DFT results

According to HSE06 hybrid DFT, the (010) face of orthorhombic Rh6CuAl5 (space group Cmmm) (18.8 Å film) has a calculated bandgap of 0.00 eV. At the PBEsol+DMFT level, tetragonal Mo2C (space group I4/mcm) shows a calculated bandgap of 0.00 eV. In experiments on Mo2C (hexagonal, L'3 type, P63/mmc), the band gap is 0 eV (a metal, no gap). At the HSE06+D3 level, an atomically thin sheet of monoclinic Sn2Mo2S5Se3 (space group Cm) (1 layer) shows a calculated bandgap of 0.99 eV. At the DFT-LDA level, the (110) face of tetragonal CaSc4Zn5 (space group P4/mmm) (4.7 Å film) shows a calculated bandgap of 0.00 eV.